LAK + defect scattering theory run on VSi2 (space group P6222), off-center Cl on V's site (remark: not checked against measurements; only the initial slope, as a whole at.% may add far less) finished: average residual resistivity per at.% over crystal directions, dilute limit = 79.2 μΩ cm per at.%
r2SCAN+rVV10 run on amorphous organosilicate dielectric (SiCOH) averaging 0.67 methyl groups per silicon atom (simulated as Si₂₇C₁₈O₄₅H₅₄), one N2 molecule (remark: not checked against measurements; the glass is a bond-switching model; in some cells the top is approximate, as no saddle converged, or the gas only turns or shifts at the saddle, or what the saddle joins is unconfirmed, or one of the path's saddles is unconfirmed, so the barrier may be too low) finished: median permeation barrier over 5 cells (highest point on the lowest-barrier path through the glass, relative to the free gas) = 0.15 eV, ZPE-corrected Ea for permeation (energy maximum on the lowest-barrier route through the amorphous solid, relative to the free gaseous permeant, median of 5 cells) = 0.18 eV, median diffusion barrier over 5 cells (highest point on the lowest-barrier path through the glass, relative to the lowest-energy site) = 0.39 eV, diffusion barrier including zero-point energy, from the lowest-energy site to the top of the easiest path through the glass (median over 5 cells) = 0.39 eV
LAK on r2SCAN geometries run on a-InGaZnO (In:Ga:Zn = 1:3:2), O atom (bonded to 1 In, 1 Ga and 2 Zn; 3.06 Å from the defect) at interstitial H (charge -1; as H on metal; nearest metals Ga at 1.5 Å, Zn at 2.6 Å, Ga at 3.0 Å, Ga at 3.0 Å and Ga at 3.1 Å) (remark: such values missed their lab check; a learned potential made the glass; usually not the lowest form at this charge; the sign means little, as η is near 1) finished: NQCC C_Q for ¹⁷O = -2.43 MHz
r2SCAN+rVV10//rev-vdW-DF2 run on the reaction Al(iPr-amd)(CH3)2* → Al(CH3)2* + iPr-amd* on Al/Co-terminated CoAl(110), iPr-amd: N,N'-diisopropylacetamidinate (remark: the same calculation in rev-vdW-DF2 missed its lab check; the slab's lower magnetic state isn't used) finished: Ea from the adsorbed reactant = 0.10 eV, ETS − E(gas-phase reactant) = -1.50 eV